Calculated properties

* titanium aluminum nitride (Ti₂AlN) (P6₃/mmc), rhenium diffusion via vacancies, on Al's site, paired with a vacancy of Al: DFT (r2SCAN) QTAIM charge of Re in the ground-state configuration -2.86 e, m_Re, lowest-energy state 0.01 Bohr magnetons, relaxation volume Ω_rel of the lowest-energy state -2.4 Å3, shortest Re–Ti interatomic distance in the most stable configuration 2.79 Å, shortest Re–Al interatomic distance in the most stable configuration 2.90 Å
* niobium nitride (Nb₄N₃) (I4/mmm), rhenium diffusion via vacancies, on Nb's site, paired with a vacancy of Nb: DFT (r2SCAN) QTAIM charge of Re in the ground-state configuration 0.56 e, m_Re, lowest-energy state 0 Bohr magnetons, relaxation volume Ω_rel of the lowest-energy state -6.8 Å3, shortest Re–N interatomic distance in the most stable configuration 2.03 Å
* intermetallic PtAl₂ (Fm-3m), rhenium diffusion via vacancies, on Al's site, paired with a vacancy of Al: DFT (r2SCAN) (remark: a structure wasn't relaxed in its final electronic state) QTAIM charge of Re in the ground-state configuration -1.90 e, m_Re, lowest-energy state 0 Bohr magnetons, relaxation volume Ω_rel of the lowest-energy state -7.9 Å3, shortest Re–Al interatomic distance in the most stable configuration 2.59 Å, shortest Re–Pt interatomic distance in the most stable configuration 2.91 Å
* Re/1H-MoTe₂ free-standing monolayer with one Te2 double vacancy, both Te atoms of a column removed (one Re atom), where it lands: r2SCAN+rVV10 atoms-in-molecules (AIM) charge on Re -0.27 e, Hirshfeld spin population of Re, N↑ − N↓ 0.19 Bohr magnetons, net spin moment 1 Bohr magnetons, nearest-neighbor Re–Mo distance 2.37 Å, nearest-neighbor Re–Te distance 3.03 Å
* tantalum carbide (TaC) (Fm-3m), interstitial rhenium: DFT (r2SCAN) partial charge on rhenium from Bader analysis 0.37 e, μ(Re) 0 Bohr magnetons, defect relaxation volume 27.0 Å3, shortest Re-C interatomic distance 1.97 Å, shortest Re-Ta interatomic distance 2.25 Å